First-principles data

[hybrid DFT (HSE06)] cubic Sc2O3 (space group Ia-3), F on O's site next to Mg on Sc's site, in its lowest form at each charge (remark: the pair may not be bound; not checked against measurements): V_rel (q = -2, E_F = VBM) = 4.9 Å³, relaxation volume for q = -2, E_F at the CBM = 2.3 Å³, lowest (most negative or least positive) strain derivative of the formation energy among defect orientations, (001) biaxial tension, charge state -2, Fermi level at the valence band maximum = -65 meV/%, max. slope of formation energy vs. (001) biaxial tensile strain across orientational variants of the defect, q = -2, E_F = VBM = -58 meV/%, dE_f/dε for uniaxial stress ∥ [110] (ε > 0 in tension, q = -2, E_F = E_VBM, min. over orientations) = -41 meV/%, maximum strain derivative of the defect formation energy over orientations, uniaxial tension along [110], charge state -2, Fermi level at the VBM = -9 meV/%
[LDA on r2SCAN+rVV10 geometries] orthorhombic (Pca2_1) Hf0.5Zr0.5O2(001) ferroelectric capacitor with O-terminated RuO2(100) electrodes at zero bias, 8 cation planes thick, ordered alloy, rutile RuO2 strained to fit the film, abrupt single-domain model, polarization counted from cubic fluorite, with 1/2 H added for each outermost cation at its top interface, polarized away from the top interface (remark: the same calculation in HSE06 missed its lab check; sensitive to spin): n-type SBH (polarization away from the interface) = 2.61 eV, n-type SBH (polarization into the interface) = 1.60 eV, hole barrier Φ_h at the interface with negative bound polarization charge = 1.36 eV, Φ_p (P pointing toward the interface) = 2.36 eV
[r2SCAN + harmonic transition-state theory] Ge dangling bond back-bonded to two Ge and one O near the GeO2/Ge(001) interface, 0.9 Å into the Ge from interface 1, total charge 0, reaction: Ge• + NH3 → Ge-NH2 + H (remark: one path at one site in one model; the bonds that change differ from those named; the released atom ends up bonded, not free; only H's modes are counted; no tunnelling; not checked against measurements): forward H/D kinetic isotope effect at 125 °C = 5.3, forward H/D kinetic isotope effect at 400 °C = 2.7, k_r,H/k_r,D at 125 °C = 2.1, k_r,H/k_r,D at 400 °C = 1.7
[r2SCAN+rVV10] α-cristobalite SiO2(101) surface with 4.9 single silanol groups per nm², band of the O-H stretch of hydrogen-bonded OH bonded to Si (one mode per cell) at the reacting site before the step O-Hf(OMe)3* → O-HfH(OMe)2* + H2C=O (earlier: Hf(OMe)4 monomer binds at O-H and loses OMe as MeOH), cell covering 1.6 square nanometres (remark: not checked against measurements): integrated IR absorption intensity per cell, polarised along the surface normal = 260 km/mol
[r2SCAN with a full core hole] amorphous In-Zn oxide (In:Zn = 1:1), O atom (neighbours In at 2.14 Å (which has 5 O), In at 2.15 Å (4 O), In at 2.16 Å (4 O); 1.53 Å from the defect) at an O vacancy (charge +2; the missing O was bonded to 4 In; nearest metals In at 1.7 Å, In at 2.5 Å, In at 2.7 Å, In at 2.7 Å and Zn at 3.5 Å) (remark: such values missed their lab check; a learned potential made the glass; the structure isn't a minimum in HSE06): shift in the O K-edge absorption threshold with respect to the same atom without the defect = 0.02 eV, centre-of-gravity shift of the O K-edge absorption spectrum with respect to the same atom in the defect-free cell = -0.10 eV
[r2SCAN+rVV10] (01-12) InF3, reaction In* + 3 F* + NMe3(g) → In vacancy + InF3(NMe3)(g) at a top In atom (originally bonded to 6 F), simulation cell with a 1.17 nm² cross-section parallel to the surface (remark: not checked against measurements): net reaction energy per atom removed = 3.27 eV
[DD-r2SCAN] rhombohedral LaAlO3 (space group R-3c), Mg on Al's site next to interstitial H, in its lowest form at each charge (remark: rough, as the host's stress is far from linear; not checked against measurements): pressure derivative of the (+1/0) level position above the valence-band maximum = -7 meV/GPa, pressure coefficient of E_C − ε(+1/0) = -1 meV/GPa
[binary-encounter-Bethe (BEB) theory on Hartree-Fock orbitals with an ωB97M-V threshold] gaseous Sb(NMe2)3, name: tris(dimethylamido)antimony (remark: not checked against measurements): total electron ionization cross section at 8 eV = 0.0805 Å²